Computed values

transition-state theory with Eckart tunneling on ωB97M-V//ωB97X-D3(BJ) run on reaction of In(CH₃)₃ with PH₃ to form In(CH₃)₂(PH₂) and CH₄ in the gas phase (remark: this method missed its lab check on rates) finished: base-10 logarithm of the high-pressure-limit probability of reaction per collision at 100 °C = -20.7, base-10 logarithm of the high-pressure-limit probability of reaction per collision at 200 °C = -17.4, base-10 logarithm of the high-pressure-limit probability of reaction per collision at 300 °C = -15.2, base-10 logarithm of the high-pressure-limit probability of reaction per collision at 400 °C = -13.5
transition-state theory with Eckart tunneling on ωB97M-V//ωB97X-D3(BJ) run on reaction of SiCl(CH₃)₃ with CH₃CH₂OH to form SiCl(CH₃)₂(OCH₂CH₃) and CH₄ in the gas phase (remark: this method missed its lab check on rates) finished: base-10 logarithm of the high-pressure-limit probability of reaction per collision at 100 °C = -27.0, base-10 logarithm of the high-pressure-limit probability of reaction per collision at 200 °C = -22.6, base-10 logarithm of the high-pressure-limit probability of reaction per collision at 300 °C = -19.7, base-10 logarithm of the high-pressure-limit probability of reaction per collision at 400 °C = -17.6
transition-state theory with Eckart tunneling on ωB97M-V//ωB97X-D3(BJ) run on the gas-phase abstraction Ta(CH3)3Cl2 + O → Ta(CH2)(CH3)2Cl2 + OH (remark: not checked against measurements; in ωB97M-V at 300 °C it's limited by collisions, so only an upper bound; overstated, as the saddle lies below the reactants; the pair may be trapped as a complex) finished: base-10 logarithm of the high-pressure-limit probability of reaction per collision at 100 °C = 0.0, base-10 logarithm of the high-pressure-limit probability of reaction per collision at 200 °C = 0.0, base-10 logarithm of the high-pressure-limit probability of reaction per collision at 300 °C = 0.0, base-10 logarithm of the high-pressure-limit probability of reaction per collision at 400 °C = 0.0
transition-state theory with Eckart tunneling on ωB97M-V//ωB97X-D3(BJ) run on gas-phase reaction Ru(tmm)(CO)2 + C6H5OH → RuH(OC6H5)(tmm)(CO)2, second reactant: a molecular model of a phenolic hydroxyl; surface modeled: an oxidised carbon mask, or a resist; tmm: trimethylenemethane (remark: not checked against measurements; in ωB97M-V at 300 °C it's limited by the product's own Gibbs energy, so only an upper bound; a species has a lower, rearranged form; a lower saddle may exist; needs a change of spin, so may be far slower; the path was sought to a higher form of the product, so it may be slower; a species is a high-lying triplet, not what would really form) finished: log10 of the singlet-channel reaction efficiency k/k_coll at 100 °C in the high-pressure limit = -24.6, log10 of the singlet-channel reaction efficiency k/k_coll at 200 °C in the high-pressure limit = -20.4, log10 of the singlet-channel reaction efficiency k/k_coll at 300 °C in the high-pressure limit = -17.6, log10 of the singlet-channel reaction efficiency k/k_coll at 400 °C in the high-pressure limit = -15.6
transition-state theory with Eckart tunneling on ωB97M-V//ωB97X-D3(BJ) run on OsO₄ + N₂H₄ → OsO₃(NH₂NH)(OH) (addition, gas phase) (remark: not checked against measurements; part of the path wasn't followed, so the barrier may be higher; may be far slower at low pressure) finished: base-10 logarithm of the high-pressure-limit probability of reaction per collision at 100 °C = -19.3, base-10 logarithm of the high-pressure-limit probability of reaction per collision at 200 °C = -16.2, base-10 logarithm of the high-pressure-limit probability of reaction per collision at 300 °C = -14.1, base-10 logarithm of the high-pressure-limit probability of reaction per collision at 400 °C = -12.7
transition-state theory with Eckart tunneling on ωB97M-V//ωB97X-D3(BJ) run on gas-phase ligand exchange between Ir(acac)(CO)₂ and TiCl₄ yielding IrCl(CO)₂ and Ti(acac)Cl₃, acac: acetylacetonate (remark: not checked against measurements) finished: base-10 logarithm of the high-pressure-limit probability of reaction per collision at 100 °C = -8.2, base-10 logarithm of the high-pressure-limit probability of reaction per collision at 200 °C = -7.7, base-10 logarithm of the high-pressure-limit probability of reaction per collision at 300 °C = -7.3, base-10 logarithm of the high-pressure-limit probability of reaction per collision at 400 °C = -7.1
transition-state theory with Eckart tunneling on ωB97M-V//ωB97X-D3(BJ) run on the gas-phase oxidative addition Pt(CH3)2(CO) + N2H4 → Pt(CH3)2(NH2)2(CO) (remark: this method missed its lab check on rates; spin-contaminated; may be far slower at low pressure) finished: base-10 logarithm of the high-pressure-limit probability of reaction per collision at 100 °C = -25.6, base-10 logarithm of the high-pressure-limit probability of reaction per collision at 200 °C = -21.4, base-10 logarithm of the high-pressure-limit probability of reaction per collision at 300 °C = -18.5, base-10 logarithm of the high-pressure-limit probability of reaction per collision at 400 °C = -16.5
transition-state theory with Eckart tunneling on ωB97M-V//ωB97X-D3(BJ) run on gas-phase ligand exchange Ni(EtCp)2 + AlCl3 → Ni(EtCp)Cl + Al(EtCp)Cl2 (remark: not checked against measurements; overstated, as the saddle lies below the reactants) finished: base-10 logarithm of the high-pressure-limit probability of reaction per collision at 100 °C = -6.0, base-10 logarithm of the high-pressure-limit probability of reaction per collision at 200 °C = -4.5, base-10 logarithm of the high-pressure-limit probability of reaction per collision at 300 °C = -3.8, base-10 logarithm of the high-pressure-limit probability of reaction per collision at 400 °C = -4.0